Calculated properties

When the reaction [C2H3O2]* + Mo(PhEt)2 → [C2H3O2]Mo(PhEt)* + PhEt (Mo(PhEt)2 = bis(ethylbenzene)molybdenum) at a full inhibitor layer of acetic acid (bound by AcOH + OH* → C2H3O2* + H2O; 3.4 per nm²), less one molecule per cell, on OH-terminated amorphous SiO2 (4.1 OH nm⁻²) (1.45 nm² supercell, gas pressure 10 Pa) is calculated with transition-state theory on optB88-vdW//r²SCAN+rVV10 (remark: not checked against measurements; a structure isn't fully relaxed; from a constrained structure, not a true saddle; one patch of a glass that a learned potential made; the constraint may raise the top; the products lie above the transition state; the slab has a lower form; with estimated vibrations), the Arrhenius activation energy E_a with the adsorbed state as initial state, T = 250 °C is 1.54 eV and the log10[k(250 °C)/s⁻¹] for the adsorbed precursor state reacting is -2.0.